DFT results

* amorphous InGaZnO4 containing an O_i defect, at a site where it rests at charge 0 as a peroxide ion, with O bonded to In at 2.15 Å, Ga at 2.20 Å, In at 2.30 Å, and O bonded to Ga at 1.95 Å, Zn at 2.13 Å: HSE06 (relaxed in HSE06) (remark: a learned potential made the glass; not checked against measurements, and a related check on crystals missed; one site in one model; includes a lasting rearrangement of the glass) acceptor level (0/1−) below Ec 0.04 eV, double acceptor level (1−/2−) below Ec 1.44 eV, transition level (0/2−) above Ev 1.70 eV, acceptor level (0/1−) above Ev 2.40 eV, double acceptor level (1−/2−) above Ev 1.01 eV